First-principles data

We ran DFT (LDA) on the (100) surface of Pt7AlGe2 (I4/mmm) (4.0 Å film) and found that its E_vac − EF is 5.15 eV. When Sc4RuZnGa2 (10-10) (R-3m) (5.3 Å slab) is calculated with DFT (r2SCAN), the E_vac − EF is 3.50 eV. We ran WC on LuFe4Ge2 (100) (P42/mnm) (10.5 Å slab) and found that its E_vac − EF is 4.39 eV. In experiments on Fe (bcc, Im-3m), the work function is 4.81 eV (single crystal, (111) face, photoemission). When Fe (111) (Fm-3m) (11.8 Å slab) is calculated with DFT (r2SCAN) (remark: doubtful), the E_vac − EF is 4.79 eV. We ran hybrid DFT (HSE06) on MnRh2Al (110) (Fm-3m) (4.2 Å slab) and found that its E_vac − EF is 4.58 eV. We ran rVV10 on a two-dimensional structure of HfTaSe (P4/nmm) (3 ML) and found that its E_vac − EF is 4.19 eV. When the (10-10) surface of Sr2Mg6Zn3 (P-62m) (22.1 Å film) is calculated with hybrid DFT (HSE06), the E_vac − EF is 3.20 eV. We ran HSE12s on YNiAu (001) (P21/c) (13.7 Å slab) and found that its E_vac − EF is 3.73 eV. When the (101) surface of SrMgZn (P4/nmm) (7.9 Å film) is calculated with hybrid DFT (HSE06), the E_vac − EF is 3.33 eV. We ran hybrid DFT (HSE06) on the (10-10) surface of Ti3W3Al2 (R32) (6.1 Å film) and found that its E_vac − EF is 4.00 eV. We ran DFT (PBEsol) on CaCu4Zn2 (101) (I4/mmm) (11.7 Å slab) and found that its E_vac − EF is 4.47 eV. When Ti2MnFe (110) (Fm-3m) (8.3 Å slab) is calculated with DFT (r2SCAN) (remark: doubtful), the E_vac − EF is 4.54 eV. We ran r2SCAN+rVV10 on the (10-10) surface of MoNiAs (P-62m) (20.6 Å film) and found that its E_vac − EF is 4.32 eV. When the (100) surface of GdScGe (I4/mmm) (6.3 Å film) is calculated with hybrid DFT (HSE06), the E_vac − EF is 3.59 eV. When a (001)-oriented slab of CsF2 (approximately 11 Å thick, with Cl on the outermost F sites) is calculated with v2-sregTM, the E_vac − EF is 6.29 eV. We ran DFT (PBEsol) on TaPt (110) (Pmma) (9.5 Å slab) and found that its E_vac − EF is 4.51 eV. We ran hybrid DFT (HSE06) on the (001) surface of ScHfZr2 (Pnma) (19.2 Å film) and found that its E_vac − EF is 3.24 eV. We ran DFT (r2SCAN) on Zr3Co2PtAl3 (10-10) (P-62m) (12.0 Å slab) and found that its E_vac − EF is 3.82 eV. When the (0001) surface of Fe9PtPd2 (P-3m1) (12.7 Å film) is calculated with DFT (PBEsol), the E_vac − EF is 4.89 eV. We ran DFT (PBEsol) on MgHf2In3 (100) (Cmmm) (4.2 Å slab) and found that its E_vac − EF is 3.83 eV. We ran DFT (r2SCAN) on TiRh2Al (100) (I4/mmm) (8.2 Å slab) and found that its E_vac − EF is 4.43 eV. When Pd3Ag (0001) (P63/mmc) (4.6 Å slab) is calculated with DFT (PBEsol), the E_vac − EF is 5.22 eV. When MgVCo2 (110) (P4/mmm) (8.1 Å slab) is calculated with r2SCAN+rVV10 (remark: doubtful), the E_vac − EF is 4.49 eV. When Y3Cu2 (100) (Cmmm) (4.4 Å slab) is calculated with optB88-vdW, the E_vac − EF is 2.60 eV.